## hydroxylated α-Al2O3 (0001) facet with bridge-bonded OH at a surface concentration of 15.3/nm², Ga atom (in C2H5Ga; bonded to C, and to 3 O of the surface) of the adsorbed product of the step O-H* + O-GaEt2* → (O)2GaEt* + C2H6 (earlier: GaEt3 binds at O-H and loses Et as C2H6), areal coverage of 0.73 per square nanometer
r2SCAN ΔSCF on r2SCAN+rVV10 geometries results
remark: its lab check passed, but had no case like this; its calibration, in a metal, may not carry over; the product may have lower forms
core-level Ga 2p3/2 binding energy (from the vacuum level of the adsorbate-free surface, calibrated to one measured line): 1120.99 eV

## pristine GaN(10-10), surface Ga atom (bonded to 3 N, and to O of the adsorbate; level with the adsorbate-free surface's top heavy atom; Ga-N 1.85 to 1.98 Å, Ga-adsorbate O 1.89 Å) beside reacted hexafluoroacetylacetone (enol) (split into C5HF6O2 (on Ga and N) and H (on N)), areal coverage of 1.01 per square nanometer
PBEsol ΔSCF on r2SCAN+rVV10 geometries results
remark: its lab check passed, but had no case like this; its calibration, in a metal, may not carry over; other products may be lower
core-level Ga 2p3/2 binding energy (from the vacuum level of the adsorbate-free surface, calibrated to one measured line): 1121.52 eV

## bare GaAs(110), surface Ga atom (bonded to 3 As, and to F of the adsorbate; 2.4 Å below the adsorbate-free surface's top heavy atom) beside reacted ClF3 (split into Cl (on As), F (on As) and 2 × F (on Ga)), coverage 0.74 per nm²
r2SCAN ΔSCF on r2SCAN+rVV10 geometries results
remark: its lab check passed, but had no case like this; its calibration, in a metal, may not carry over; other products may be lower
core-level Ga 2p3/2 binding energy (from the vacuum level of the adsorbate-free surface, calibrated to one measured line): 1122.32 eV

## pristine (001) facet of C54-type TiSi2, Ga atom (bonded to Si of the surface) of reacted GaCl3 (split into Ga (on Si) and 3 × Cl (on Ti)), areal coverage of 0.64 per square nanometer
RPBE ΔSCF on r2SCAN+rVV10 geometries results
remark: its lab check passed, but had no case like this; the thin slab distorts; the surface is metastable, as it has a lower form; its calibration, in a metal, may not carry over; other products may be lower
core-level Ga 2p3/2 binding energy (from the Fermi level, calibrated to one measured line): 1117.12 eV